Calculated properties

monoclinic hafnia (space group P21/c), Ti-F pair (Ti_{Hf}–F_{O}), charge -1, spin 1, on the O site with 3 Hf at a mean 2.08 Å, about C1 symmetry, nucleus: O with 2 Hf at 1.98 to 2.06 Å and 1 Ti at 2.13 Å, 2.13 Å from the atom with the most spin by DD-PBE0 on HSE06 geometries (remark: the sign means little, as η is near 1) -> quadrupole coupling eQVzz/h of ¹⁷O 0.39 MHz
α-aluminum oxide (space group R-3c), Ga-C pair (Ga_{Al}–C_{Al}), charge +3, spin 1, about C1 symmetry, nucleus: O with 4 Al at 1.87 to 2.07 Å, 2.44 Å from the atom with the most spin by PBEsol on HSE06 geometries (remark: the sign means little, as η is near 1) -> quadrupole coupling eQVzz/h of ¹⁷O 1.23 MHz
HfSiO4 (hafnium orthosilicate) (space group I41/amd), H-Ti pair (H_{i}–Ti_{Hf}), charge 0, spin 1/2, about C1 symmetry, nucleus: O with 1 Si at 1.62 Å, 1 Hf at 2.11 Å and 1 Ti at 2.17 Å, 2.17 Å from the atom with the most spin by PBEsol on HSE06 geometries (remark: the sign means little, as η is near 1) -> quadrupole coupling eQVzz/h of ¹⁷O -2.63 MHz
baddeleyite (zirconium dioxide), Ti-F pair (Ti_{Zr}–F_{O}), charge 0, spin 1/2, on the O site with 3 Zr at a mean 2.09 Å, about C1 symmetry, nucleus: O with 1 Ti at 2.08 Å and 3 Zr at 2.14 to 2.24 Å, 2.08 Å from the atom with the most spin by PBEsol on HSE06 geometries (remark: the sign means little, as η is near 1) -> quadrupole coupling eQVzz/h of ¹⁷O -0.99 MHz